First-principles data

formula & system & method & remark & result \\
\hline
neutral Ni atom interacting with a second neutral Ni atom in vacuum & lowest electronic state found, relative to the separated-atom limit & scalar-relativistic r2SCAN & not checked against measurements & interaction potential at an internuclear distance of 1.2 Å 25.61 eV; interaction potential at an internuclear distance of 1.3 Å 14.55 eV; interaction potential at an internuclear distance of 1.4 Å 7.729 eV; interaction potential at an internuclear distance of 1.5 Å 3.549 eV; interaction potential at an internuclear distance of 1.6 Å 1.007 eV; interaction potential at an internuclear distance of 1.8 Å -1.421 eV \\
addition channel of the gas-phase MoO2Cl2 + H2 reaction leading to Mo(OH)2Cl2 & - & ωB97M-V//ωB97X-D3(BJ) & not checked against measurements & ΔH‡(298 K) relative to separated reactants on the singlet surface 210.5 kJ mol⁻¹ \\